First-principles data

Within PBEsol, Al-doped antipolar orthorhombic Pbca Hf$_{0.5}$Zr$_{0.5}$O$_{2}$ with 12.5% Al on the cation sites and 3.12% charge-compensating O vacancies on the O sites (epitaxially strained to the (001) plane of the polar phase at 0% biaxial strain, in its own lowest-energy orientation, single Hf$_{14}$Zr$_{14}$Al$_{4}$O$_{62}$ SQS) (remark: not checked against measurements) is found to have a shortest pseudocubic lattice parameter of 4.995 angstrom, a b$_{pc}$ (a$_{pc}$ ≤ b$_{pc}$ ≤ c$_{pc}$) of 5.009 angstrom and a longest pseudocubic lattice parameter of 5.218 angstrom.

P42/nmc tetragonal Hf$_{0.75}$Zr$_{0.25}$O$_{2}$ containing 6.25% germanium on the metal sites (cell and ions relaxed to zero stress, single Hf$_{23}$Zr$_{7}$Ge$_{2}$O$_{64}$ SQS cell) was studied in LDA (remark: not checked against measurements), where its shortest pseudocubic lattice parameter equals 4.999 angstrom, its b$_{pc}$ (a$_{pc}$ ≤ b$_{pc}$ ≤ c$_{pc}$) equals 5.008 angstrom and its longest pseudocubic lattice parameter equals 5.109 angstrom.

Within LDA, Ga-doped antipolar orthorhombic Pbca Hf$_{0.75}$Zr$_{0.25}$O$_{2}$ with 12.5% Ga on the cation sites and 3.12% charge-compensating O vacancies on the O sites (cell and ions relaxed to zero stress, single Hf$_{21}$Zr$_{7}$Ga$_{4}$O$_{62}$ SQS cell) (remark: not checked against measurements) is found to have a shortest pseudocubic lattice parameter of 4.945 angstrom, a b$_{pc}$ (a$_{pc}$ ≤ b$_{pc}$ ≤ c$_{pc}$) of 4.994 angstrom and a longest pseudocubic lattice parameter of 5.142 angstrom.

Within r2SCAN+rVV10, polar orthorhombic (Pca21) Hf0.5Zr0.5O2 with Ga on 12.5% of the cation sites and compensating vacancies on 3.12% of the O sites (clamped to the polar phase's (111) plane at -2% biaxial strain, in its own lowest orientation, one quasi-random Hf14Zr14Ga4O62 cell) (remark: not checked against measurements; the best-oriented polar phase is strongly distorted) is found to have a shortest pseudocubic lattice parameter of 4.998 angstrom, a b$_{pc}$ (a$_{pc}$ ≤ b$_{pc}$ ≤ c$_{pc}$) of 5.042 angstrom and a longest pseudocubic lattice parameter of 5.214 angstrom.

Within r2SCAN+rVV10, Si-Ce co-doped m-ZrO$_{2}$ (P21/c), 3.12 cat% Si and 3.12 cat% Ce (cell and ions relaxed to zero stress, single Zr$_{30}$SiCeO$_{64}$ SQS cell) (remark: not checked against measurements) is found to have a shortest pseudocubic lattice parameter of 5.170 angstrom, a b$_{pc}$ (a$_{pc}$ ≤ b$_{pc}$ ≤ c$_{pc}$) of 5.183 angstrom and a longest pseudocubic lattice parameter of 5.363 angstrom.

Within PBEsol, ZrO$_{2}$:Ga (Pca2₁, 6.25% cation-site substitution, 1.56% of O sites vacant for charge balance) (epitaxially strained to the (111) plane of the polar phase at +1% biaxial strain, in its own lowest-energy orientation, single Zr$_{30}$Ga$_{2}$O$_{63}$ SQS) (remark: not checked against measurements) is found to have a shortest pseudocubic lattice parameter of 5.053 angstrom, a b$_{pc}$ (a$_{pc}$ ≤ b$_{pc}$ ≤ c$_{pc}$) of 5.075 angstrom and a longest pseudocubic lattice parameter of 5.274 angstrom.

Within HSE06, P21/c-phase ZrO$_{2}$ with 6.25% of the cation sites taken by Al and 3.12% of the anion sites taken by H (cell and ions relaxed to zero stress, single Zr$_{30}$Al$_{2}$O$_{62}$H$_{2}$ SQS cell) (remark: not checked against measurements) is found to have a shortest pseudocubic lattice parameter of 5.150 angstrom, a b$_{pc}$ (a$_{pc}$ ≤ b$_{pc}$ ≤ c$_{pc}$) of 5.158 angstrom and a longest pseudocubic lattice parameter of 5.305 angstrom.

Within r2SCAN+rVV10, Hf$_{0.5}$Zr$_{0.5}$O$_{2}$ in the centrosymmetric, antipolar orthorhombic Pbca structure (epitaxially strained to the (101) plane of the polar phase at +1% biaxial strain, in its own lowest-energy orientation, single Hf$_{16}$Zr$_{16}$O$_{64}$ SQS) (remark: not checked against measurements) is found to have a shortest pseudocubic lattice parameter of 5.035 angstrom, a b$_{pc}$ (a$_{pc}$ ≤ b$_{pc}$ ≤ c$_{pc}$) of 5.090 angstrom and a longest pseudocubic lattice parameter of 5.262 angstrom.